First-principles data

amorphous HfO2 with 6.7 F per nm², F atom (bonded to 4 Hf of the surface) of reacted NF3 (split into NO (with O from the slab, with no bond to the surface) and 3 × F (on Hf)), coverage 0.84 per nm²
functional: PBEsol ΔSCF on r²SCAN+rVV10 geometries
remark: its lab check passed, but had no case like this; one small patch, and a learned potential made the glass; the surface is metastable, as it has a lower form; other products may be lower
core-level F 1s binding energy (from the vacuum level of the adsorbate-free surface, calibrated to one measured line): 691.19 eV